First-principles data

[LDA] B11 TiAg, +3.6% shear strain between [100] and [001] (remark: without LO-TO splitting): top zone-centre optical mode = 310 cm^-1
[PBEsol] ZnPbAs2 (I-42d): B0 = 55 GPa
[PBEsol] RaAuSeF (P4/nmm, #129), on the lattice of RaAuSF: computed Eg^dir = 0.284 eV
[rVV10] Nb2CSeTe (Cm, #8): atomic volume = 19.1 Å³ per atom
[HSE06] Co4GeSi (P4/mmm, #123), on the lattice of Pt4GeSi (remark: doubtful: the cell isn't fully relaxed): density of electronic states g(E) within roughly 0.2 eV on either side of the Fermi level = 0.387 states/eV per atom, spin polarisation in the vicinity of the Fermi level = -6.53 %, highest spin magnetic moment among all atomic sites = 1.864 μB
[LDA] Ti6MoAlC4 (P-6m2, #187) (remark: doubtful: it includes the strain energy of another functional's geometry): enthalpy of formation = -0.70 eV atom⁻¹
[Stillinger-Weber (force field)] HgZn4Te5 (Imm2, #44): frequency of the lowest Γ-point optical mode (negative values denote imaginary frequencies) = 40.22 cm^-1
[vdW-DF-cx] CaAuF5 (P-1, #2) (remark: doubtful: it includes the strain energy of another functional's geometry): enthalpy of formation = -2.31 eV atom⁻¹
[r²SCAN+SOC] BaZn2AlGe (Fmm2, #42): atomic volume = 22.0 Å³ per atom
[B3LYP] Ga3AlP2Sb2 (Cmm2, #35), +1.5% uniaxial strain along [001] (remark: without LO-TO splitting): top zone-centre optical mode = 367 cm^-1
[SevenNet-l3i5 (machine-learned potential)] MgZn4Se2Te3 (R3m, #160), +1% uniaxial strain along [1-100]: atomic volume = 28.2 Å³ per atom
[optPBE-vdW] KAlO2 (Pna21): computed Eg^dir = 4.002 eV
[MACE-MPA-0 (machine-learned potential)] MgCd2ZnO4 (R3m): polycrystalline shear modulus in the Voigt-Reuss-Hill approximation = 25.32 GPa, polycrystalline Young's modulus (Hill) = 70.02 GPa, elastic stiffness coefficient c11 = 139.8 GPa, elastic stiffness coefficient c12 = 71.32 GPa, elastic stiffness coefficient c13 = 73.13 GPa, elastic stiffness coefficient c33 = 190.4 GPa
[PBEsol] SnGe (P3m1, #156), at 1.5 GPa (remark: without LO-TO splitting): top zone-centre optical mode = 239 cm^-1
[PBEsol] InGa2AlN2As2 (Cm, #8) (remark: without LO-TO splitting): top zone-centre optical mode = 647 cm^-1
[HSE06] W2N (Pnnm, #58), on the lattice of Nb2N: density of electronic states g(E) within roughly 0.2 eV on either side of the Fermi level = 0.420 states/eV per atom
[N12] Zr2CuGe (P4/mmm, #123), on the lattice of Ti2CuGe: frequency of the lowest Γ-point optical mode (negative values denote imaginary frequencies) = 121.6 cm^-1
[PBEsol] CaTiIrIn (F-43m) (remark: doubtful): hole eff. mass (directional harmonic avg.) = 1.131 mₑ
[optPBE-vdW] CsCl-type KH, +2.4% biaxial strain in the (001) plane, other dimensions held: frequency of the lowest Γ-point optical mode (negative values denote imaginary frequencies) = 355.9 cm^-1
[HSE06] RbCrSe2 (I-4m2, #119): net magnetic moment μ = 0.75 μ_B/atom
[r2SCAN] MgZnSSe (Pmm2, #25), +2% biaxial strain in the (001) plane: first-shell Zn bond distance (max.) = 2.466 Å, strain perpendicular to the (001) plane = -2.663 %
[r²SCAN+D3(BJ)] ZrMo2O8 (P-3m1, #164): frequency of the lowest Γ-point optical mode (negative values denote imaginary frequencies) = 17.75 cm^-1
[PBEsol] CuPN2 (I-42d, #122): atomic volume = 9.5 Å³ per atom
[r2SCAN] Zn2Cd4SeTe5 (P3m1, #156), +3% biaxial strain in the (0001) plane: strain-induced change in total energy = 13.62 meV/atom, mean biaxial stress (tension positive) = 2.204 GPa